NiAsS in No. 31; HSE06; max. abs. magnetic moment per Ni atom (within atomic spheres) 1.05 μB
NaPbMoF6 in P-31c; HSE06; max. abs. magnetic moment per Mo atom (within atomic spheres) 1.76 μB
YbPS4 in No. 142; HSE06; max. abs. magnetic moment per Yb atom (within atomic spheres) 0.96 μB
K4OsO5 in No. 5; HSE06; max. abs. magnetic moment per Os atom (within atomic spheres) 0.78 μB; max. abs. magnetic moment per O atom (within atomic spheres) 0.18 μB